First-principles data

Compound & Space group & Method & Result \\
\hline
Tl2ErYSe4 & P2/m & r²SCAN+rVV10 & DOS effective mass md* of the conduction band 2.2 m_0; effective density of states at the conduction band edge at 300 K 8.4e+19 cm⁻³; splitting between the lowest and second-lowest conduction bands 0.00 eV; mh* 0.28 m_0; density-of-states mass md* for holes 0.31 m_0; effective DOS Nv (T = 300 K) 4.3e+18 cm⁻³ \\
kappa-aluminum trifluoride & - & DFT (r2SCAN) & DOS effective mass md* of the conduction band 0.58 m_0; effective density of states at the conduction band edge at 300 K 1.1e+19 cm⁻³; splitting between the lowest and second-lowest conduction bands 1.01 eV; mh* 3.6 m_0; density-of-states mass md* for holes 9.6 m_0; effective DOS Nv (T = 300 K) 7.4e+20 cm⁻³ \\
As2 Ni1 O4 & P4_2/mbc & r²SCAN+U & DOS effective mass md* of the conduction band 1.1 m_0; effective density of states at the conduction band edge at 300 K 2.8e+19 cm⁻³; CB1–CB2 separation within the CBM spin channel 0.07 eV; mh* 1.8 m_0; density-of-states mass md* for holes 2.1 m_0; effective DOS Nv (T = 300 K) 7.6e+19 cm⁻³ \\
C4H9Br2NO2Pb2 & P-1 & r²SCAN+rVV10 & DOS effective mass md* of the conduction band 2.8 m_0; effective density of states at the conduction band edge at 300 K 1.2e+20 cm⁻³; splitting between the lowest and second-lowest conduction bands 0.11 eV; mh* 1.4 m_0; density-of-states mass md* for holes 1.3 m_0; effective DOS Nv (T = 300 K) 3.6e+19 cm⁻³ \\